Computed values

At the r2SCAN+rVV10 level, Cl/Pt(110) with 4.6 Cl atoms nm⁻² adsorbed on the originally clean surface (surface unit cell of 0.87 nm²) (remark: from a provisional projection; its electronic state is in doubt; r2SCAN+rVV10's magnetism here may be an artefact) shows a mean ICOHP per Cl-Pt bond, added Cl with 2 Pt neighbors of -2.34 eV and an ICOBI_avg (Cl–Pt) for added Cl with 2 Cl–Pt bonds of 0.35.